Simulation summary

SevenNet-l3i5 (machine-learned potential) run on cubic indium(III) nitride finished: bulk modulus B = 126 GPa [experimental value: InN (wurtzite, P63mc): bulk modulus = 144 GPa (X-ray diffraction)]
PET-OMat-S+D3(BJ) (machine-learned potential) run on Br1 I11 Mg4 Pb2 (Pm, monoclinic) finished: bulk modulus B = 16 GPa
MACE-MPA-0 (machine-learned potential) run on Ge1 O12 Si4 Sn1 (C2, monoclinic) finished: bulk modulus B = 36 GPa
PBEsol run on cubic zirconium oxide finished: bulk modulus B = 254 GPa [experimental value: ZrO2 (cubic, Fm-3m): bulk modulus = 239 GPa (film, nanostructure, nanocrystalline, 5-10 nm grains, stabilizer-free, derived from indentation, nanoindentation)]
MACE-MPA-0 (machine-learned potential) run on YTaO4 (P21) finished: bulk modulus B = 157 GPa
PET-OMAD-S (machine-learned potential) run on Cu1 Ir1 Mo6 (P4/mmm, tetragonal) (remark: doubtful: it relaxed to a cell whose proportions differ from the given one's by over 8%) finished: bulk modulus B = 250 GPa
PET-OMat-S (machine-learned potential) run on Al1 N4 Sc1 Y2 (Cm, monoclinic) finished: bulk modulus B = 111 GPa
SevenNet-l3i5 (machine-learned potential) run on Au1 Pt1 (P4/mmm, tetragonal) finished: bulk modulus B = 194 GPa